rev-vdW-DF2 predicts that the band of the symmetric N-H stretch of hydrogen-bonded NH2 bonded to Si (2 modes per cell) at the reacting site before the step N-H* + SiMe3(NMe2) → N-SiMe3* + HNMe2 on β-Si3N4(10-10) with 4.5 NH2 and 4.5 NH per nm² (1.3 nm² cell) (remark: not checked against measurements) has an IR band intensity per simulation cell (electric field along the surface normal) of 4.2 km/mol.
GGA-PBEsol gives the band of the antisymmetric Ge-H stretch of GeH2 bonded to Ge (one mode per cell) at the reacting site after the step Ge2H6(g) → Ge2H5* + H* (at neighbouring atoms of two dimers in one row (bare Si and bare Ge)) on clean, 2×1-reconstructed (001) face of silicon (2.4 nm² cell) (remark: not checked against measurements; the product may have lower forms) an IR band intensity per simulation cell (electric field along the surface normal) of 0.2 km/mol.
rev-vdW-DF2 gives the band of the Si-O stretch of O bonded to Hf and Si (mixed with the Hf-O stretch of O bonded to Hf and Si; one mode per cell) at the reacting site before the step Hf-O-H* + GaMe3 → Hf-O-GaMe2* + CH4 (earlier: HfCl4 binds at O-H and loses Cl as HCl, then H2O replaces the grafted group's Cl with OH, releasing HCl (three times)) on α-cristobalite SiO2(101) surface with 4.9 single silanol groups per nm² (1.6 nm² cell) (remark: not checked against measurements) an IR band intensity per simulation cell (electric field along the surface normal) of 360 km/mol.
rev-vdW-DF2 gives the band of the Al-Cl stretch of Cl bonded to Al (one mode per cell) at the reacting site after the step O-AlCl2* + H2O → O-AlCl(OH)* + HCl (earlier: AlCl3 monomer binds at O-H and loses Cl as HCl) on a-InGaZnO4 with 6.9 surface OH sites per nm² (1.2 nm² cell) (remark: not checked against measurements; one small patch, and a learned potential made the glass; the product may have lower forms) an IR band intensity per simulation cell (electric field along the surface normal) of 20 km/mol.
GGA-PBEsol gives the band of the antisymmetric B-H stretch of BH2 bonded to two Ge (one mode per cell) at the reacting site after the step B2H6(g) → BH3* + BH3(g) (at the two atoms of one dimer (bare Ge and bare Ge)) on Ge(001)-(2×1) slab with the remaining surface sites passivated by hydrogen (2.6 nm² cell) (remark: not checked against measurements; the product may have lower forms) an IR band intensity per simulation cell (electric field along the surface normal) of 0.0 km/mol.
rev-vdW-DF2 predicts that the band of the symmetric Mo-C stretch of C bonded to three Mo and O (one mode per cell) at the reacting site after the step Ru(dmbd)(CO)3 → Ru(dmbd)(CO)2* + CO* (dmbd = 2,3-dimethylbutadiene) on pristine Mo(110) (1.1 nm² cell) (remark: not checked against measurements; the product may have lower forms) has an IR band intensity per simulation cell (electric field along the surface normal) of 0.0 km/mol.
GGA-PBEsol predicts that the band of the O-H stretch of OH bonded to two Al (one mode per cell) at the reacting site before the step O-SiMe3* + TiCl4 → O-TiCl3* + SiMe3Cl (earlier: SiMe3(NMe2) binds at O-H and loses NMe2 as HNMe2) on hydroxyl-covered (0001) face of alpha-Al2O3 with 15.3 bridged OH groups/nm² (1.4 nm² cell) (remark: not checked against measurements; rough, from few k-points) has an infrared band strength per cell, summed over the two in-plane axes of 44 km/mol.
GGA-PBEsol predicts that the band of the Hf-O stretch of OH bonded to Hf and Zr (one mode per cell) at the reacting site after the step O-H* + ZrCl4 → O-ZrCl3* + HCl on hydroxylated m-HfO2(-111) (2.3 terminal OH and 2.3 μ-OH per nm²) (1.3 nm² cell) (remark: not checked against measurements; the product may have lower forms; less sure, as it couples to atoms that were held) has an IR band intensity per simulation cell (electric field along the surface normal) of 3.9 km/mol.
rev-vdW-DF2 gives the band of the C-H stretch of CH3 bonded to C (mixed with the C-H stretch of CH2 bonded to C and two Rh; the higher in wavenumber of 2 such; one mode per cell) at the reacting site before the step Et* + H* → C2H6 (earlier: C2H6 dissociates at a bond to H) on pristine Rh(111) (1.0 nm² cell) (remark: not checked against measurements) an IR band intensity per simulation cell (electric field along the surface normal) of 11 km/mol.
GGA-PBEsol gives the band of the bend of CH bonded to two C and Ru (mixed with the C-C stretch of CH bonded to two C and Ru; the 4th highest in wavenumber of 7 such; one mode per cell) at the reacting site after the step C5H5* → C5H4* + H* (earlier: Cp is adsorbed alone) on pristine Ru(0001) (1.0 nm² cell) (remark: not checked against measurements; the product may have lower forms) an IR band intensity per simulation cell (electric field along the surface normal) of 0.0 km/mol.
GGA-PBEsol predicts that the band of the symmetric C-H stretch of CH2 bonded to C and N (one mode per cell) at the reacting site after the step Si-H* + Hf(NEtMe)4 → Si-Hf(NEtMe)3* + HNEtMe on H-passivated Si0.5Ge0.5(100)-2×1 surface with one H atom per dimer atom (1.2 nm² cell) (remark: not checked against measurements; one random arrangement of the alloy; the product may have lower forms; rough, from few k-points) has an infrared band strength per cell, summed over the two in-plane axes of 31 km/mol.
GGA-PBEsol gives the band of the rock of CH3 bonded to Si (the higher in wavenumber of 2 such; 3 modes per cell) at the reacting site after the step O-H* + SiMe3(NMe2) → O-SiMe3* + HNMe2 on La2O3(0001) (hexagonal, hydroxylated, 10.0 OH/nm²) (1.2 nm² cell) (remark: not checked against measurements; one of several forms of this termination; the product may have lower forms; rough, from few k-points) an infrared band strength per cell, summed over the two in-plane axes of 300 km/mol.
GGA-PBEsol gives the band of the Mo-O stretch of O bonded to Mo (one mode per cell) at the reacting site after the step MoO2Cl2 → MoO2Cl* + Cl* on pristine Pt(111) (1.1 nm² cell) (remark: not checked against measurements; the product may have lower forms) an IR band intensity per simulation cell (electric field along the surface normal) of 19 km/mol.
r2SCAN+rVV10 gives the band of the N-H stretch of NH bonded to three Ti (7 modes per cell) at the reacting site before the step N-H* + MoO2Cl2 → N-MoO2Cl* + HCl on (111) surface of TiN with every site of the next N layer taken by NH (0.9 nm² cell) (remark: not checked against measurements; an idealized termination) an IR band intensity per simulation cell (electric field along the surface normal) of 3.3 km/mol.
GGA-PBEsol predicts that the band of the bend of OH bonded to Hf and Si (2 modes per cell) at the reacting site after the step O-H* + HfCl4 → O-HfCl3* + HCl on 4H-SiC(0001) passivated with one OH group per surface silicon (1.0 nm² cell) (remark: not checked against measurements; an idealized termination; the product may have lower forms; rough, from few k-points) has an infrared band strength per cell, summed over the two in-plane axes of 600 km/mol.